Computed values

- TiRuPtAl [P4mm], Sc substituting for Ti, 1 in 8: DFT-HSE06 (remark: doubtful: it includes the strain energy of another functional's geometry) energy of substitution -0.44 eV
- InGaSSe, Pb substituting for Ga in a sheet, 1 in 9: r²SCAN+rVV10 electron affinity 5.10 eV
- Au5Cu [Amm2], (010) surface, 5.7 Å film: DFT-PBEsol surface energy per unit area 1.08 J/m2
- rhombohedral MnV2ZrO6 [#146]: TM maximum atom-resolved spin moment 4.355 Bohr magnetons
- FeSn4 [P4/mcc], (101) surface, 8.5 Å film: DFT-HSE06 net magnetic moment μ 0.46 μ_B/atom
- rhombohedral Ti3W3Al2 [#155], (10-10) surface plane, 6.1-Å-thick slab: DFT-r2SCAN calculated Eg 0.00 eV
- rhombohedral Ba2OsBiO6 [#148], Cl atom occupying an O lattice site, 1 in every 18 substituted: DFT-r2SCAN (remark: not the ground state) calculated widest DOS gap near the Fermi level EF 0.309 eV, calculated energy of the lowest unoccupied state relative to the highest occupied state 0.309 eV
- rhombohedral SnGe11 [#146], neutral Ge vacancy defect (site 4 of 7), supercell of 48 atoms: GFN1-xTB (tight binding) mean density of states in a window of roughly ±0.4 eV centred on EF 0.234 states/eV per atom
- trigonal In5Ga3Te2Se6 [#156], As atom occupying a Te lattice site (next to 3 In), 1 in every 6 substituted: r²SCAN+D3(BJ) unit cell dimension a 3.986 Å, cell length c 33.33 Å, ⟨d⟩ from the doped site to its 3 NNs 2.586 Å, volume change per atom -1.344 %
- trigonal Li2PdI6 [#162], atomically thin sheet, 1 ML: r²SCAN+D3(BJ) ΔEf -0.88 eV/atom
- tetragonal CdZnO2 [#122], neutral Cd vacancy defect, supercell of 32 atoms: DFT-PBEsol (remark: doubtful: the moment doesn't fit the electron count, so bands are partly filled on this k-mesh) calculated energy of the lowest unoccupied state relative to the highest occupied state 0.000 eV
- Rb2TeO2F4, (110) thin film, ~10 Å slab cut parallel to {10-10} of the hexagonal parent structure, with Tl occupying the outermost Rb sites: DFT-PBEsol mean nearest-neighbor separation 2.087 Å, vertical distance between the top and bottom atoms 8.659 Å, distance from a substituent to the closest unsubstituted atom of the slab 2.628 Å
- tetragonal Sc2TiSnN [#123], Fe atom occupying a Sn lattice site, 25% Fe substitution: DFT-HSE06 mean density of states in a window of roughly ±0.4 eV centred on EF 0.421 states/eV per atom
- trigonal La3Rh9P2 [#164]: DFT-PBEsol mean density of states in a window of roughly ±0.4 eV centred on EF 0.597 states/eV per atom
- tetragonal HfMoN [#129], (101) surface plane, 8.8-Å-thick slab: optB88-vdW mean density of states in a window of roughly ±0.2 eV centred on EF 0.659 states/eV per atom
- Ti3VMo4Pd4 [I4mm]: DFT-HSE06 atomic volume 15.1 A^3/atom
- triclinic BaCuBiTe3 [#2], Sb atom occupying a Bi lattice site, 1 in every 6 substituted: MACE-MPA-0 (machine-learned potential) energy of substitution 0.34 eV
- VSnS4 [P21/c], (001) surface, 6.2 Å film: vdW-DF-cx net magnetic moment μ 0.16 μ_B/atom
- triclinic BaRh2F12 [#2]: PBE0-1/3 calculated energy of the lowest unoccupied state relative to the highest occupied state 3.819 eV, maximum atom-resolved spin moment 1.188 Bohr magnetons
- tetragonal Sr5SSe4 [#139], neutral Sr vacancy defect (next to 4 S and 2 Se), vs. pure elements, 30 atoms/cell: DFT-HSE06 (remark: doubtful: it includes the strain energy of another functional's geometry) defect formation energy 7.82 eV
- monoclinic Sn2BiSbTe5 [#8]: rSCAN calculated Eg 0.00 eV
- tetragonal CuAl3 [#139]: DFT-PBEsol mean density of states in a window of roughly ±0.4 eV centred on EF 0.371 states/eV per atom
- orthorhombic WMo7N4 [#25], neutral Mo vacancy defect (site 6 of 7), supercell of 24 atoms: DFT (LDA) mean density of states in a window of roughly ±0.4 eV centred on EF 0.558 states/eV per atom
- YMn3Al4O12 [Im-3], Pb substituting for Mn, 1 in 6: WC (remark: not the ground state; doubtful) total magnetic moment per cell 19 Bohr magnetons
- cubic Fe5Al8 [#217], Ga atom occupying an Al lattice site (12-fold site), 1 in every 16 substituted: DFT-HSE06 mean density of states in a window of roughly ±0.4 eV centred on EF 0.294 states/eV per atom, spin polarization P close to the Fermi level -9.74 %, total magnetic moment per cell 23.4 Bohr magnetons, maximum atom-resolved spin moment 2.866 Bohr magnetons
- monoclinic Cs2PdBi2 [#15], Rb atom occupying a Cs lattice site (18-fold site), 1 in every 12 substituted: DD-PBE0 calculated widest DOS gap near the Fermi level EF 1.171 eV, calculated energy of the lowest unoccupied state relative to the highest occupied state 1.171 eV
- rhombohedral Au5In [#155], Sn atom occupying an In lattice site, 1 in every 4 substituted: TPSS (remark: doubtful) mean density of states in a window of roughly ±0.4 eV centred on EF 0.335 states/eV per atom
- orthorhombic CaAs2 [#62], Te atom occupying an As lattice site (7-fold site), 1 in every 16 substituted: DFT-HSE06 calculated energy of the lowest unoccupied state relative to the highest occupied state 0.000 eV
- tetragonal GaAl5P6 [#115], Ge atom occupying an Al lattice site (site 3 of 3), 1 in every 20 substituted: DFT-HSE06 calculated widest DOS gap near the Fermi level EF 1.880 eV, calculated energy of the lowest unoccupied state relative to the highest occupied state 0.000 eV
- tetragonal Rh2CoSb: SCAN+rVV10 (remark: doubtful: it includes the strain energy of another functional's geometry) ΔEf -0.28 eV/atom
- monoclinic Pb4SnS4Se [#8], neutral S self-interstitial, vs. pure elements, 30 atoms/cell: r²SCAN+SOC (remark: doubtful: it includes the strain energy of another functional's geometry) defect formation energy 1.20 eV
- ScCu2InO4 [R-3m], neutral O interstitial, 32-atom cell, from the pure elements: DFT-PBEsol defect formation energy -0.49 eV